Within PBEsol on HSE06 geometries, Mg on Si's site next to interstitial C in 4H-SiC in P63mc (4H polytype, charge +1, spin 1/2, on the quasi-cubic site of Si, about Cs symmetry, nucleus: Si with 4 C at 1.87 to 1.95 Å, 3.04 Å from the atom with the most spin, mean of 2 alike) (remark: the isotropic part lacks core polarization) is found to have a ²⁹Si Fermi contact term of -11.4 MHz and an anisotropic ²⁹Si hyperfine constant b (A∥ = a + 2b) of -1.99 MHz. A substitutional In impurity next to a substitutional Au impurity in Si (charge -1, spin 1/2, about Cs symmetry, nucleus: Si with 3 Si at 2.33 to 2.36 Å and 1 In at 2.54 Å, 4.57 Å from the atom with the most spin, mean of 2 alike) was studied in PBEsol on HSE06 geometries (remark: the isotropic part lacks core polarization), where its ²⁹Si Fermi contact term equals -7.85 MHz and its anisotropic ²⁹Si hyperfine constant b (A∥ = a + 2b) equals -4.32 MHz.